First-principles data

formula  case  method  remark  result
Ca-substituted polar orthorhombic ZrO2 with Ca on 3.12% of cation sites and 1.56% of the O sites vacant to compensate it  (001) film at +2% biaxial strain, one quasi-random Zr31CaO63 cell  r2SCAN+rVV10  -  average effective coordination number of Ca 5.9; mean bond length around Ca 2.323 Å; average effective coordination number of Zr 6.5; mean bond length around Zr 2.153 Å; average effective coordination number of O 3.3; mean bond length around O 2.156 Å
Ca-substituted polar orthorhombic Hf0.5Zr0.5O2 with Ca on 3.12% of cation sites and 1.56% of the O sites vacant to compensate it  stress-free, one quasi-random Zr16Hf15CaO63 cell  r2SCAN+rVV10  -  average effective coordination number of Ca 6.0; mean bond length around Ca 2.298 Å; average effective coordination number of Hf 6.7; mean bond length around Hf 2.129 Å; average effective coordination number of Zr 6.6; mean bond length around Zr 2.143 Å
(001)-oriented SrTiO3/CaHfO3 perovskite superlattice  1 and 1 cation planes in turn, stress-free, space group Pc  r2SCAN+rVV10  not checked against measurements  effective CN of Ca atoms 7.5; maximum displacement of calcium atoms from their ideal sites 0.30 Å; mean bond distance around Ti 1.945 Å; minimum Ti bond distance d_min 1.867 Å; effective CN of Ti atoms 5.4; maximum displacement of titanium atoms from their ideal sites 0.17 Å
rutile TiO2 with 1 Ca for Ti and 2 interstitial H in 16 formula units  lowest arrangement found, stress-free, space group P1  r2SCAN+rVV10  not checked against measurements; the rutile cell can't hold a distortion that may lower it  effective CN of Ca atoms 6; maximum displacement of calcium atoms from their ideal sites 0.10 Å; maximum displacement of oxygen atoms from their ideal sites 0.36 Å; mean bond distance around H 0.980 Å; minimum H bond distance d_min 0.979 Å; effective CN of H atoms 1
Ca-Hf co-doped wurtzite Al0.75Sc0.25N with 4.17% Ca and 4.17% Hf on the cation sites  stress-free, one quasi-random Al32Sc12Hf2Ca2N48 cell  r2SCAN+rVV10  -  average effective coordination number of Ca 4.1; mean bond length around Ca 2.261 Å; average effective coordination number of N 3.7; mean bond length around N 1.946 Å
Ca-substituted polar orthorhombic Hf0.25Zr0.75O2 with Ca on 3.12% of cation sites and 1.56% of the O sites vacant to compensate it  stress-free, one quasi-random Zr24Hf7CaO63 cell  r2SCAN+rVV10  -  average effective coordination number of Ca 5.9; mean bond length around Ca 2.300 Å; average effective coordination number of Zr 6.6; mean bond length around Zr 2.142 Å; average effective coordination number of Hf 6.8; mean bond length around Hf 2.133 Å
charge-compensated Ca-doped tetragonal HfO2 (P42/nmc) with Ca on 3.12% of cation sites and vacancies on 1.56% of O sites  clamped to the polar phase's (111) plane at -3% biaxial strain, in its own lowest orientation, one quasi-random Hf31CaO63 cell  r2SCAN+rVV10  the tetragonal cell is distorted, and is tetragonal only on average  average effective coordination number of Ca 6.4; mean bond length around Ca 2.317 Å; average effective coordination number of Hf 6.4; mean bond length around Hf 2.121 Å; average effective coordination number of O 3.3; mean bond length around O 2.126 Å
antipolar orthorhombic (Pbca) HfO2 co-doped with 6.25 cat.% Ca and 6.25 cat.% Mo  stress-free, one quasi-random Hf28Ca2Mo2O64 cell  r2SCAN+rVV10  -  average effective coordination number of Ca 6.8; mean bond length around Ca 2.295 Å; average effective coordination number of Hf 6.7; mean bond length around Hf 2.130 Å; average effective coordination number of Mo 6.5; mean bond length around Mo 1.977 Å
charge-compensated Ca-doped tetragonal ZrO2 (P42/nmc) with Ca on 3.12% of cation sites and vacancies on 1.56% of O sites  stress-free, one quasi-random Zr31CaO63 cell  r2SCAN+rVV10  -  average effective coordination number of Ca 6.7; mean bond length around Ca 2.318 Å; average effective coordination number of Zr 6.7; mean bond length around Zr 2.155 Å; average effective coordination number of O 3.4; mean bond length around O 2.158 Å
perovskite SrTiO3 with 4 Ca for Sr in 8 formula units  one quasi-random cell, (001) film clamped to the lattice of LaNiO3, space group Pm  r2SCAN+rVV10  not checked against measurements; for one orientation of the dopants  effective CN of Ca atoms 8; maximum displacement of calcium atoms from their ideal sites 0.25 Å; mean bond distance around Ti 1.932 Å; minimum Ti bond distance d_min 1.852 Å; effective CN of Ti atoms 5.7; maximum displacement of titanium atoms from their ideal sites 0.14 Å
(111)-oriented SrTiO3/CaTiO3 perovskite superlattice  2 and 2 cation planes in turn, stress-free, space group P1  r2SCAN+rVV10  not checked against measurements  effective CN of Ca atoms 8.5; maximum displacement of calcium atoms from their ideal sites 0.18 Å; mean bond distance around Ti 1.953 Å; minimum Ti bond distance d_min 1.920 Å; effective CN of Ti atoms 6; maximum displacement of titanium atoms from their ideal sites 0.06 Å
charge-compensated Ca-doped tetragonal ZrO2 (P42/nmc) with Ca on 6.25% of cation sites and vacancies on 3.12% of O sites  stress-free, one quasi-random Zr30Ca2O62 cell  r2SCAN+rVV10  -  average effective coordination number of Ca 7.1; mean bond length around Ca 2.371 Å; average effective coordination number of Zr 6.7; mean bond length around Zr 2.151 Å; average effective coordination number of O 3.4; mean bond length around O 2.159 Å
Ca-substituted m-phase Hf0.5Zr0.5O2 (P21/c) with a Ca cation fraction of 9.38% and a compensating O-vacancy fraction of 4.69%  stress-free, one quasi-random Zr15Hf14Ca3O61 cell  r2SCAN+rVV10  -  average effective coordination number of Ca 6.3; mean bond length around Ca 2.323 Å; average effective coordination number of Hf 6.4; mean bond length around Hf 2.114 Å; average effective coordination number of Zr 6.5; mean bond length around Zr 2.132 Å
polar orthorhombic (Pca21) Hf0.5Zr0.5O2 with Ca on 3.12% of the cation sites and compensating vacancies on 1.56% of the O sites  clamped to the polar phase's (111) plane at -2% biaxial strain, in its own lowest orientation, one quasi-random Zr16Hf15CaO63 cell  r2SCAN+rVV10  -  average effective coordination number of Ca 6.0; mean bond length around Ca 2.282 Å; average effective coordination number of Hf 6.7; mean bond length around Hf 2.115 Å; average effective coordination number of Zr 6.7; mean bond length around Zr 2.130 Å
(111)-oriented SrTiO3/CaZrO3 perovskite superlattice  2 and 2 cation planes in turn, stress-free, space group R3  r2SCAN+rVV10  not checked against measurements  effective CN of Ca atoms 5.9; maximum displacement of calcium atoms from their ideal sites 0.52 Å; mean bond distance around Ti 1.951 Å; minimum Ti bond distance d_min 1.866 Å; effective CN of Ti atoms 5.5; maximum displacement of titanium atoms from their ideal sites 0.17 Å
polar orthorhombic (Pca21) HfO2 with Ca on 9.38% of the cation sites and compensating vacancies on 4.69% of the O sites  stress-free, one quasi-random Hf29Ca3O61 cell  r2SCAN+rVV10  the polar phase is strongly distorted; a more distorted form of the stress-free polar phase is lower  average effective coordination number of Ca 6.6; mean bond length around Ca 2.340 Å; average effective coordination number of Hf 6.5; mean bond length around Hf 2.123 Å; average effective coordination number of O 3.4; mean bond length around O 2.133 Å
Ca-substituted perovskite SrHfO3 (4 Ca on Sr sites per 8 formula units)  one quasi-random cell, stress-free, space group Pm  r2SCAN+rVV10  not checked against measurements  effective CN of Ca atoms 6.6; maximum displacement of calcium atoms from their ideal sites 0.29 Å; mean bond distance around Hf 2.079 Å; minimum Hf bond distance d_min 2.059 Å; effective CN of Hf atoms 6; maximum displacement of hafnium atoms from their ideal sites 0.04 Å
Hf0.5Zr0.5O2 in the polar orthorhombic Pca2_1 structure with Ca replacing 3.12% of the cations and O vacancies on 1.56% (compensating) and 3.12% (uncompensated) of the O sites  stress-free, one quasi-random Zr16Hf15CaO61 cell  r2SCAN+rVV10  -  average effective coordination number of Ca 6.0; mean bond length around Ca 2.307 Å; average effective coordination number of Hf 6.6; mean bond length around Hf 2.125 Å; average effective coordination number of Zr 6.4; mean bond length around Zr 2.146 Å
Ca-substituted m-phase ZrO2 (P21/c) with a Ca cation fraction of 9.38% and a compensating O-vacancy fraction of 4.69%  stress-free, one quasi-random Zr29Ca3O61 cell  r2SCAN+rVV10  -  average effective coordination number of Ca 6.3; mean bond length around Ca 2.326 Å; average effective coordination number of Zr 6.4; mean bond length around Zr 2.131 Å; average effective coordination number of O 3.3; mean bond length around O 2.141 Å
charge-compensated Ca-doped tetragonal Hf0.5Zr0.5O2 (P42/nmc) with Ca on 6.25% of cation sites and vacancies on 3.12% of O sites  clamped to the polar phase's (111) plane at -2% biaxial strain, in its own lowest orientation, one quasi-random Hf15Zr15Ca2O62 cell  r2SCAN+rVV10  the tetragonal cell is distorted, and is tetragonal only on average  average effective coordination number of Ca 7.0; mean bond length around Ca 2.369 Å; average effective coordination number of Hf 6.7; mean bond length around Hf 2.123 Å; average effective coordination number of Zr 6.7; mean bond length around Zr 2.142 Å
anatase TiO2 with 1 Ca for Ti and 1 O vacancy in 12 formula units  lowest arrangement found, stress-free, space group Cm  r2SCAN+rVV10  not checked against measurements  effective CN of Ca atoms 5.5; maximum displacement of calcium atoms from their ideal sites 0.08 Å; maximum displacement of oxygen atoms from their ideal sites 0.67 Å
Ca-substituted m-phase HfO2 (P21/c) with a Ca cation fraction of 6.25% and a compensating O-vacancy fraction of 3.12%  stress-free, one quasi-random Hf30Ca2O62 cell  r2SCAN+rVV10  -  average effective coordination number of Ca 5.8; mean bond length around Ca 2.261 Å; average effective coordination number of Hf 6.5; mean bond length around Hf 2.121 Å; average effective coordination number of O 3.4; mean bond length around O 2.127 Å
perovskite SrTiO3 with 5 Ca for Sr in 8 formula units  one quasi-random cell, stress-free, space group Pm  r2SCAN+rVV10  not checked against measurements  effective CN of Ca atoms 8.4; maximum displacement of calcium atoms from their ideal sites 0.25 Å; mean bond distance around Ti 1.949 Å; minimum Ti bond distance d_min 1.887 Å; effective CN of Ti atoms 5.9; maximum displacement of titanium atoms from their ideal sites 0.09 Å
charge-compensated Ca-doped tetragonal Hf0.5Zr0.5O2 (P42/nmc) with Ca on 6.25% of cation sites and vacancies on 3.12% of O sites  stress-free, one quasi-random Hf15Zr15Ca2O62 cell  r2SCAN+rVV10  the tetragonal cell is distorted, and is tetragonal only on average  average effective coordination number of Ca 6.7; mean bond length around Ca 2.360 Å; average effective coordination number of Hf 6.6; mean bond length around Hf 2.126 Å; average effective coordination number of Zr 6.8; mean bond length around Zr 2.158 Å